DFT results

exit-channel complex of the gas-phase WF6 + Zn(C2H5)2 → W(C2H5)F5 + Zn(C2H5)F ligand exchange, S = 0 by r2SCAN-D4//ωB97X-D3(BJ) (remark: not checked against measurements) → relative enthalpy at 298 K (vs. separated reactants) -55.3 kJ/mol
exit-channel complex of the gas-phase BBr3 + Al(CH3)3 → BBr2CH3 + Al(CH3)2Br ligand exchange, S = 0 by ωB97M-V//ωB97X-D3(BJ) (remark: not checked against measurements) → relative enthalpy at 298 K (vs. separated reactants) -168.5 kJ/mol
ligand-transfer intermediate in the gas-phase reaction MoCl5 + BH3 → MoHCl4 + BH2Cl, doublet, with both the old and the new bonds by PBE0-D3(BJ)//ωB97X-D3(BJ) (remark: not checked against measurements) → relative enthalpy at 298 K (vs. separated reactants) -96.9 kJ/mol
reactant complex of the gas-phase reaction Ru(dmbd)(CO)2 + Si(NH2)4 → RuH(NHSi(NH2)3)(dmbd)(CO)2, singlet; second reactant: a molecular model of an amino group; surface modeled: silicon nitride; dmbd: 2,3-dimethylbutadiene by r2SCAN-D4//ωB97X-D3(BJ) (remark: not checked against measurements) → relative enthalpy at 298 K (vs. separated reactants) -111.6 kJ/mol
intermediate (IM) formed from HfF4 and SiH2 en route to the insertion product Hf(SiH2F)F3 in the gas phase, singlet, with both the reactant and the product bonds by r2SCAN-D4//ωB97X-D3(BJ) (remark: not checked against measurements) → relative enthalpy at 298 K (vs. separated reactants) -124.2 kJ/mol
entrance-channel complex of the gas-phase WOCl4 + CH3 → WOCl3 + CH3Cl abstraction, doublet state by PW6B95-D3(BJ)//ωB97X-D3(BJ) (remark: not checked against measurements; strong spin-orbit coupling is left out) → relative enthalpy at 298 K (vs. separated reactants) -23.9 kJ/mol
reactant complex of the gas-phase abstraction Ru(EtCp)(dmpd) + H → Ru(cyclo[C(CH2CH2)CHCHCHCH])(dmpd) + H2, doublet; dmpd: 2,4-dimethylpentadienyl by PBE0-D3(BJ)//ωB97X-D3(BJ) (remark: not checked against measurements) → relative enthalpy at 298 K (vs. separated reactants) -73.5 kJ/mol
pre-reactive complex for the oxidative addition reaction RhCl(CO)2 + N2H4 → Rh(NH2)2Cl(CO)2 in the gas phase, S = 0 by PW6B95-D3(BJ)//ωB97X-D3(BJ) (remark: not checked against measurements) → relative enthalpy at 298 K (vs. separated reactants) -152.2 kJ/mol
reactant complex of the gas-phase reaction Hf(CH3O)3Cp + SiF(OH)(OSiH3)2 → Hf(OSiF(OSiH3)2)(CH3O)2Cp + CH3OH, singlet; second reactant: a molecular model of a silanol beside a fluoride; surface modeled: silica by PW6B95-D3(BJ)//ωB97X-D3(BJ) (remark: not checked against measurements) → relative enthalpy at 298 K (vs. separated reactants) -61.9 kJ/mol
reactant complex of the gas-phase oxidative addition Ru(tmm)(CO)2 + CH4 → RuH(CH3)(tmm)(CO)2, singlet; tmm: trimethylenemethane by ωB97M-V//ωB97X-D3(BJ) (remark: not checked against measurements) → relative enthalpy at 298 K (vs. separated reactants) -36.1 kJ/mol
reactant complex of the gas-phase oxidative addition Ru(cymene) + HCl → RuH(cymene)Cl, triplet; cymene: p-cymene by r2SCAN-D4//ωB97X-D3(BJ) (ωB97X-V for some structures) (remark: not checked against measurements) → relative enthalpy at 298 K (vs. separated reactants) -61.7 kJ/mol
reactant complex of the gas-phase reaction CH3C(O)OH + Si(NH2)(OSiH3)3 → NH3 + Si(OSiH3)3(OC(O)(CH3)), singlet; second reactant: a molecular model of an amino group on oxide; surface modeled: silicon oxynitride by r2SCAN-D4//ωB97X-D3(BJ) (remark: not checked against measurements) → relative enthalpy at 298 K (vs. separated reactants) -48.3 kJ/mol
an intermediate of the gas-phase ligand exchange Ga(CH3)3 + TiCl4 → Ga(CH3)2Cl + Ti(CH3)Cl3, singlet, with both the old and the new bonds by r2SCAN-D4//ωB97X-D3(BJ) (remark: not checked against measurements) → relative enthalpy at 298 K (vs. separated reactants) 1.8 kJ/mol
reactant complex of the gas-phase reaction Al(CH3CH(CH3)O)(CH3)2 + Si(NH2)4 → Al(NHSi(NH2)3)(CH3CH(CH3)O)(CH3) + CH4, singlet; second reactant: a molecular model of an amino group; surface modeled: silicon nitride by ωB97M-V//ωB97X-D3(BJ) (remark: not checked against measurements) → relative enthalpy at 298 K (vs. separated reactants) -116.7 kJ/mol
reactant complex of the gas-phase abstraction Ru(Me-amd)2(CO)2 + H → Ru(CH3NC(CH2)NCH3)(Me-amd)(CO)2 + H2, doublet; Me-amd: N,N'-dimethylacetamidinate by ωB97M-V//ωB97X-D3(BJ) (remark: not checked against measurements) → relative enthalpy at 298 K (vs. separated reactants) 0.4 kJ/mol
product complex of the gas-phase reaction Mo(N(CH3)2)4 + HOSiH2OSiH2OH → Mo(OSiH2OSiH2OH)(N(CH3)2)3 + HN(CH3)2, singlet; second reactant: a molecular model of a pair of neighbouring silanols; surface modeled: silica by PBE0-D3(BJ)//ωB97X-D3(BJ) (remark: not checked against measurements) → relative enthalpy at 298 K (vs. separated reactants) -88.9 kJ/mol
ligand-transfer intermediate in the gas-phase reaction Ir(CH2CHCH2)(CO)3 + AlH3 → IrH(CO)3 + AlH2(CH2CHCH2), singlet state, off-pathway, with both old and new bonds present by PW6B95-D3(BJ)//ωB97X-D3(BJ) (remark: not checked against measurements) → relative enthalpy at 298 K (vs. separated reactants) -95.2 kJ/mol
product complex of the gas-phase abstraction Pt(CH3)2(cod) + OH → Pt(CH2)(CH3)(cod) + H2O, doublet; cod: 1,5-cyclooctadiene by ωB97M-V//ωB97X-D3(BJ) (remark: not checked against measurements) → relative enthalpy at 298 K (vs. separated reactants) -109.5 kJ/mol
exit-channel complex of the gas-phase InCl3 + AlI3 → InCl2I + AlClI2 ligand exchange, S = 0 by PW6B95-D3(BJ)//ωB97X-D3(BJ) (remark: not checked against measurements) → relative enthalpy at 298 K (vs. separated reactants) -174.2 kJ/mol
product complex of the gas-phase protolysis MoF6 + (CH3)2NNH2 → Mo(CH3N(CH3)NH)F5 + HF, S = 0 by PBE0-D3(BJ)//ωB97X-D3(BJ) (remark: not checked against measurements) → relative enthalpy at 298 K (vs. separated reactants) -95.0 kJ/mol
exit-channel complex of the gas-phase InF3 + Si2H6 → InHF2 + SiH3SiH2F ligand exchange, S = 0 by PBE0-D3(BJ)//ωB97X-D3(BJ) (remark: not checked against measurements) → relative enthalpy at 298 K (vs. separated reactants) -151.5 kJ/mol
product complex for WF6 + SiH(NH2)3 → WHF5 + SiF(NH2)3 in the gas phase, singlet; second reactant: a molecular model of a hydride on nitride; surface modeled: silicon nitride by PBE0-D3(BJ)//ωB97X-D3(BJ) (remark: not checked against measurements) → relative enthalpy at 298 K (vs. separated reactants) -91.1 kJ/mol
entrance-channel complex of the gas-phase Nb(CH3)3Cl2 + AlH3 → NbH(CH3)2Cl2 + AlH2(CH3) exchange reaction, S = 0 by r2SCAN-D4//ωB97X-D3(BJ) (remark: not checked against measurements) → relative enthalpy at 298 K (vs. separated reactants) -104.9 kJ/mol
reactant complex of the gas-phase reaction Hf(CH3O)3Cp + SiH3OH → Hf(OSiH3)(CH3O)3 + CpH, singlet; second reactant: a molecular model of a lone silanol, in its smallest model; surface modeled: silica by r2SCAN-D4//ωB97X-D3(BJ) (remark: not checked against measurements) → relative enthalpy at 298 K (vs. separated reactants) -49.6 kJ/mol